Calculated properties

Lu2NpSc2Pt5 (space group Cmcm)
functional: DFT-r2SCAN
largest atomic moment: 3.48 μB
magnetisation: 0.00 T
size of the spin polarisation at Fermi level: 0.0 %
lead of parallel spins over the best other order: -9 meV per magnetic atom

UAgP (space group P63/mmc)
functional: DFT-PBE
volume: 20.1 Å³/atom

TlFeF4 (space group Ama2)
functional: DFT-PBE
volume: 25.6 Å³/atom

LiFeO2 (lithium iron dioxide) (space group Pnma)
functional: r2SCAN+U
density: 4.39 g/cm³
energy above competing phases: 70 meV/atom
experimental value: LiFeO2 (cubic, Fm-3m): density 4.368 g/cm³ (single crystal)

RbNa2AuS2 (space group C2/c)
functional: HSE06 with spin-orbit coupling
excess of the least direct gap over the band gap with spin-orbit coupling in HSE06: 0.08 eV

CaMo2O4 (space group I-4m2)
functional: DFT-r2SCAN
formation energy: -2.20 eV/atom

FeAl (iron monoaluminide) (space group Pm-3m), non-spin-polarized
functional: DFT-r2SCAN
density: 5.99 g/cm³
cohesive energy: 4.20 eV/atom
states at Fermi level: 1.362 per eV per atom
experimental value: FeAl (Pm-3m): density 5.6 g/cm³

Li2PdS2 (space group Cmc21)
functional: DFT-r2SCAN
magnetic moment: 0.00 μB/atom